Calculated properties

At the r2SCAN, of the electrons alone, at long wavelengths level, calcite-type AlBO3 (R-3c) shows a n of 1.743 and a Δn of 0.073.
According to perturbation theory (r2SCAN), SnCaBa (No. 62) (temperature: 600, bands: hse06, carriers: electrons, doping: 19) has an ion-clamped dielectric constant passed to AMSET of 14.2.
At the r2SCAN+rVV10 level, SnSb5Te4 (No. 139) shows a density of 6.74 g cm⁻³, an energy above the lowest-energy combination of other phases of 126 meV/atom, a cohesive energy of the solid of 2.74 eV/atom and an electronic density of states at the Fermi level N(E_F) of 0.55 per eV per atom.
According to r2SCAN meta-GGA, Ga2Ge2As(103) surface (No. 141) has a surface energy per unit area of 0.8 J/m2.